DFT results

r2SCAN+rVV10 run on titanium gallium carbide Ti3GaC [C2/m] finished: electronic density of states near the Fermi level (within about 0.4 eV) = 0.688 states/eV per atom